DFT results

compound	symmetry	functional	remark	alloy formation enthalpy from the R3̄m parent compounds InGaN₂ and AlGaN₂ [meV per atom]
AlIn₂Ga₃N₆	C2/m	r2SCAN+D3(BJ)	doubtful: the cell and its end members may not have kept one structure	52.25